Calculated properties

distorted form of the adsorbate-free c-TaN(100) surface, surface Ta atom (bonded to 5 N, and to O of the adsorbate; 0.7 Å below the adsorbate-free surface's top heavy atom; one of 2 alike) beside intact adsorbed Mo(CO)6, adsorbed at an areal density of 0.65/nm²
functional: r2SCAN on r2SCAN+rVV10 geometries
remark: the thin slab distorts; the surface is metastable, as it has a lower form
ground-state QTAIM charge of Ta: 1.99 e
Ta Bader charge (core-hole state, incl. hole charge): 1.50 e